With RPBE, we obtain for an added P atom in TiSi2 in Cmcm (having taken the site of one Si, which it pushed off) (remark: not checked against measurements) a formation energy relative to that of P's most stable site (extreme Ti-rich limit, where a native defect costs no energy) of 4.82 eV, a formation energy relative to that of P's most stable site (extreme Si-rich limit, where a native defect costs no energy) of 3.73 eV and a formation energy relative to that of P's most stable site (chemical potentials midway between their two extremes) of 4.28 eV.